* Mg₂Ir₅GaSi₂ in #127: DFT (r2SCAN) interband ε2 (3 eV) 10, interband ε2 (5 eV) 7.2
* Sc₆GeAs₂S₃ in #12: DFT (r2SCAN) interband ε2 (3 eV) 8.8, interband ε2 (5 eV) 7.3
* Nb₂Pd₈Ge in #71: DFT (r2SCAN) interband ε2 (3 eV) 22, interband ε2 (5 eV) 8.6
* Sc₂Mg₂Cu₂AgZn in #115: DFT (r2SCAN) interband ε2 (3 eV) 11, interband ε2 (5 eV) 9.3
* BaCaZn₃ in #63: DFT (r2SCAN) interband ε2 (3 eV) 3.2, interband ε2 (5 eV) 3.6
* ordered Ta₀.₅Nb₀.₅Ni₂Ir in #38: DFT (r2SCAN) interband ε2 (0.5 eV) 51, interband ε2 (0.75 eV) 43, interband ε2 (1 eV) 44, interband ε2 (1.25 eV) 38, interband ε2 (1.5 eV) 39, interband ε2 (2 eV) 34
* CoNi₄Zn in #123: DFT (r2SCAN) interband ε2 (0.5 eV) 118, interband ε2 (0.75 eV) 78, interband ε2 (1 eV) 53, interband ε2 (1.25 eV) 34, interband ε2 (1.5 eV) 27, interband ε2 (2 eV) 19
* LaGe2 in Cmmm: DFT (r2SCAN) interband ε2 (3 eV) 15, interband ε2 (5 eV) 7.9
* BaZn2In9 in P6/mmm: DFT (r2SCAN) interband ε2 (3 eV) 8.5, interband ε2 (5 eV) 1.4
* Ta₆W₅Rh in #71: DFT (r2SCAN) interband ε2 (3 eV) 17, interband ε2 (5 eV) 17
* Ti7Co3 in P63mc: DFT (r2SCAN) interband ε2 (3 eV) 22, interband ε2 (5 eV) 8.1
* VNiRh6 in I4/mmm: DFT (r2SCAN) interband ε2 (3 eV) 19, interband ε2 (5 eV) 4.8
* ruthenium(III) bromide in #193: r²SCAN+rVV10 interband ε2 (3 eV) 3.5, interband ε2 (5 eV) 5.6
* Pd7InGe2 in I4/mmm: DFT (r2SCAN) interband ε2 (0.5 eV) 96, interband ε2 (0.75 eV) 38, interband ε2 (1 eV) 28, interband ε2 (1.25 eV) 28, interband ε2 (1.5 eV) 30, interband ε2 (2 eV) 18
* IrZn₆ in #65: DFT (r2SCAN) interband ε2 (3 eV) 16, interband ε2 (5 eV) 9.3
* RhPt7B3 in Cm: DFT (r2SCAN) interband ε2 (0.5 eV) 73, interband ε2 (0.75 eV) 57, interband ε2 (1 eV) 44, interband ε2 (1.25 eV) 33, interband ε2 (1.5 eV) 25, interband ε2 (2 eV) 18
* Y6SbAs2P3 in C2/m: DFT (r2SCAN) interband ε2 (3 eV) 8.6, interband ε2 (5 eV) 8.8
* Y₃ScC₂Te₂ in #156: DFT (r2SCAN) interband ε2 (3 eV) 6.1, interband ε2 (5 eV) 9.3
* LaPd9Sn2 in P4/mmm: DFT (r2SCAN) interband ε2 (0.5 eV) 30, interband ε2 (0.75 eV) 31, interband ε2 (1 eV) 36, interband ε2 (1.25 eV) 51, interband ε2 (1.5 eV) 34, interband ε2 (2 eV) 27
* La₂ZnSi₃ in #187: DFT (r2SCAN) interband ε2 (0.5 eV) 84, interband ε2 (0.75 eV) 53, interband ε2 (1 eV) 28, interband ε2 (1.25 eV) 24, interband ε2 (1.5 eV) 20, interband ε2 (2 eV) 19
* simple cubic bismuth in #221: r²SCAN+rVV10 interband ε2 (0.5 eV) 15, interband ε2 (0.75 eV) 3.6, interband ε2 (1 eV) 1.4, interband ε2 (1.25 eV) 0.74, interband ε2 (1.5 eV) 0.43, interband ε2 (2 eV) 0.19
* Sr₄La₂Sb₃O₂ in #139: r²SCAN+rVV10 interband ε2 (0.5 eV) 3.6, interband ε2 (0.75 eV) 1.5, interband ε2 (1 eV) 0.45, interband ε2 (1.25 eV) 1.1, interband ε2 (1.5 eV) 1.2, interband ε2 (2 eV) 3.0
* DyNiGa₂ in #63: DFT (r2SCAN) interband ε2 (0.5 eV) 43, interband ε2 (0.75 eV) 28, interband ε2 (1 eV) 22, interband ε2 (1.25 eV) 24, interband ε2 (1.5 eV) 29, interband ε2 (2 eV) 20
* Y₃Pt₂Sn₃ in #189: DFT (r2SCAN) interband ε2 (3 eV) 15, interband ε2 (5 eV) 6.8